DFT-LDA gives the (110) facet of ordered In0.5Al0.5N [#122] (film 9.9 angstroms in thickness) a conduction band minimum below the vacuum level of 4.50 eV.

rVV10 predicts that NiFeI4 [#11] has a largest atomic spin magnetic moment of 3.416 Bohr magnetons.